Computed values

compound, symmetry, theory, atomic volume [A^3/atom]
Pb₃Si₃Ge₂, "Pmm2, no. 25", r2SCAN meta-GGA, 28